When Ag2CdZrS4 (I-42m) is calculated with PET-MAD-S 1.6+D3(BJ) (machine-learned potential), the elastic modulus C44 is 8.31 GPa, the Voigt-Reuss-Hill Poisson ratio ν_VRH is 0.433, the longitudinal acoustic velocity (polycrystalline average) is 3.920 km/s, the isotropic aggregate VS is 1.348 km/s and the Debye characteristic temperature from elastic data is 157.9 K.

When NbZrP (I4/mmm, tetragonal) is calculated with PET-OMat-S (machine-learned potential), the elastic modulus C44 is 86.92 GPa and the Voigt-Reuss-Hill Poisson ratio ν_VRH is 0.353.

We ran SevenNet-l3i5 (machine-learned potential) on Al₃Ga₂P₃N₂ (R3m, rhombohedral) and found that its elastic modulus C44 is 41.48 GPa, its Voigt-Reuss-Hill Poisson ratio ν_VRH is 0.308, its Vickers hardness HV from an empirical formula is 6.111 GPa, its longitudinal acoustic velocity (polycrystalline average) is 6.533 km/s, its isotropic aggregate VS is 3.444 km/s and its Debye characteristic temperature from elastic data is 449.3 K.

We ran PET-OMat-S (machine-learned potential) on Ga₄HgSb₄S (R3m, rhombohedral) and found that its elastic modulus C44 is 22.59 GPa, its Voigt-Reuss-Hill Poisson ratio ν_VRH is 0.259, its longitudinal acoustic velocity (polycrystalline average) is 3.742 km/s, its isotropic aggregate VS is 2.133 km/s and its Debye characteristic temperature from elastic data is 228.4 K.

We ran MACE-MPA-0 (machine-learned potential) on CdK₃H₅ (I4/mcm, tetragonal) and found that its elastic modulus C44 is 13.52 GPa, its Voigt-Reuss-Hill Poisson ratio ν_VRH is 0.290, its longitudinal acoustic velocity (polycrystalline average) is 4.149 km/s, its isotropic aggregate VS is 2.257 km/s and its Debye characteristic temperature from elastic data is 279.2 K.

When Mg2TiAl (P4/mmm) is calculated with MACE-MPA-0 (machine-learned potential), the elastic modulus C44 is 67.01 GPa and the Voigt-Reuss-Hill Poisson ratio ν_VRH is 0.214.

We ran GGA-PBEsol on NaLaRuH6 (F-43m) and found that its elastic modulus C44 is 34.44 GPa, its Voigt-Reuss-Hill Poisson ratio ν_VRH is 0.258, its longitudinal acoustic velocity (polycrystalline average) is 4.828 km/s, its isotropic aggregate VS is 2.757 km/s and its Debye characteristic temperature from elastic data is 417.3 K.

When NbVRu2 (P4/mmm) is calculated with HSE12s, the elastic modulus C44 is 75.55 GPa.

We ran PET-MAD-S 1.6 (machine-learned potential) on Ga₄InPSb₄ (I4̄, tetragonal) and found that its elastic modulus C44 is 38.54 GPa, its Voigt-Reuss-Hill Poisson ratio ν_VRH is 0.252, its Vickers hardness HV from an empirical formula is 4.525 GPa, its longitudinal acoustic velocity (polycrystalline average) is 4.083 km/s, its isotropic aggregate VS is 2.351 km/s and its Debye characteristic temperature from elastic data is 256.2 K.

When CuIn3P2Te2 (P-4m2) is calculated with PET-OMat-S+D3(BJ) (machine-learned potential), the elastic modulus C44 is 32.54 GPa, the Voigt-Reuss-Hill Poisson ratio ν_VRH is 0.320, the longitudinal acoustic velocity (polycrystalline average) is 3.985 km/s, the isotropic aggregate VS is 2.051 km/s and the Debye characteristic temperature from elastic data is 226.3 K.

We ran MACE-MPA-0 (machine-learned potential) on Cr2Mn3Al (P4/mmm) and found that its elastic modulus C44 is 119.7 GPa, its Voigt-Reuss-Hill Poisson ratio ν_VRH is 0.209, its longitudinal acoustic velocity (polycrystalline average) is 6.502 km/s, its isotropic aggregate VS is 3.945 km/s and its Debye characteristic temperature from elastic data is 570.7 K.

We ran SevenNet-l3i5 (machine-learned potential) on ordered Ga₀.₂Sc₀.₈N (I4/m, tetragonal) and found that its elastic modulus C44 is 135.6 GPa, its Voigt-Reuss-Hill Poisson ratio ν_VRH is 0.252, its longitudinal acoustic velocity (polycrystalline average) is 8.825 km/s, its isotropic aggregate VS is 5.081 km/s and its Debye characteristic temperature from elastic data is 749.2 K.

When roquesite (InCuS₂) is calculated with GGA-PBEsol, the elastic modulus C44 is 38.71 GPa, the Voigt-Reuss-Hill Poisson ratio ν_VRH is 0.343, the longitudinal acoustic velocity (polycrystalline average) is 4.793 km/s, the isotropic aggregate VS is 2.342 km/s and the Debye characteristic temperature from elastic data is 284.9 K. In experiments on InCuS2 (I-42d), the Debye temperature is 273 K (chalcopyrite, low-temperature limit, T to 0 K).

When ordered Hg₀.₅Zn₀.₅Se (P4̄m2, tetragonal) is calculated with Stillinger-Weber (force field), the elastic modulus C44 is 23.33 GPa, the Voigt-Reuss-Hill Poisson ratio ν_VRH is 0.331, the longitudinal acoustic velocity (polycrystalline average) is 3.546 km/s, the isotropic aggregate VS is 1.781 km/s and the Debye characteristic temperature from elastic data is 202.6 K.

We ran PET-OMAD-S (machine-learned potential) on Mg3ZnGe2O8 (R-3m) and found that its elastic modulus C44 is 88.19 GPa, its Voigt-Reuss-Hill Poisson ratio ν_VRH is 0.271, its longitudinal acoustic velocity (polycrystalline average) is 7.824 km/s, its isotropic aggregate VS is 4.384 km/s and its Debye characteristic temperature from elastic data is 670.8 K.

We ran PET-OMat-S (machine-learned potential) on PbHfSi₂O₈ (I4̄m2, tetragonal) and found that its elastic modulus C44 is 77.30 GPa, its Voigt-Reuss-Hill Poisson ratio ν_VRH is 0.299, its longitudinal acoustic velocity (polycrystalline average) is 6.349 km/s, its isotropic aggregate VS is 3.396 km/s and its Debye characteristic temperature from elastic data is 499.6 K.

We ran PET-OMAD-S (machine-learned potential) on Sn₂InAu (P4mm, tetragonal) and found that its elastic modulus C44 is 6.74 GPa, its Voigt-Reuss-Hill Poisson ratio ν_VRH is 0.453, its longitudinal acoustic velocity (polycrystalline average) is 2.650 km/s, its isotropic aggregate VS is 0.774 km/s and its Debye characteristic temperature from elastic data is 92.02 K.

When SnCdK₂S₄ (I4̄2m, tetragonal) is calculated with PET-MAD-S 1.6 (machine-learned potential), the elastic modulus C44 is 11.39 GPa, the Voigt-Reuss-Hill Poisson ratio ν_VRH is 0.262, the longitudinal acoustic velocity (polycrystalline average) is 3.656 km/s, the isotropic aggregate VS is 2.076 km/s and the Debye characteristic temperature from elastic data is 233.2 K.

We ran PET-MAD-S 1.6 (machine-learned potential) on MoTi₃Ge₂ (P4/mmm, tetragonal) and found that its elastic modulus C44 is 22.13 GPa and its Voigt-Reuss-Hill Poisson ratio ν_VRH is 0.403.

We ran GGA-PBEsol on ordered InAs₀.₂Sb₀.₈ (I4̄, tetragonal) and found that its elastic modulus C44 is 28.36 GPa, its Voigt-Reuss-Hill Poisson ratio ν_VRH is 0.294, its Vickers hardness HV from an empirical formula is 3.250 GPa, its longitudinal acoustic velocity (polycrystalline average) is 3.604 km/s, its isotropic aggregate VS is 1.947 km/s and its Debye characteristic temperature from elastic data is 201.3 K.

When Li₂KP (R3m, rhombohedral) is calculated with PET-OMat-S+D3(BJ) (machine-learned potential), the elastic modulus C44 is 2.29 GPa and the Voigt-Reuss-Hill Poisson ratio ν_VRH is 0.258.

We ran PET-MAD-S 1.6 (machine-learned potential) on Au₆PdHg (I4/mmm, tetragonal) and found that its elastic modulus C44 is 26.17 GPa and its Voigt-Reuss-Hill Poisson ratio ν_VRH is 0.420.

When LaRuIrGa2 (I-4m2) is calculated with PET-OMat-S (machine-learned potential), the elastic modulus C44 is 34.72 GPa, the Voigt-Reuss-Hill Poisson ratio ν_VRH is 0.332, the longitudinal acoustic velocity (polycrystalline average) is 4.165 km/s, the isotropic aggregate VS is 2.090 km/s and the Debye characteristic temperature from elastic data is 260.5 K.

We ran SevenNet-l3i5 (machine-learned potential) on Hf₃Ge₃N₈ (R3̄m, rhombohedral) and found that its elastic modulus C44 is 91.40 GPa, its highest phonon frequency at q = 0 for the cell used in the calculation is 714.0 cm⁻¹, its Voigt-Reuss-Hill Poisson ratio ν_VRH is 0.264, its longitudinal acoustic velocity (polycrystalline average) is 6.106 km/s, its isotropic aggregate VS is 3.458 km/s and its Debye characteristic temperature from elastic data is 501.2 K.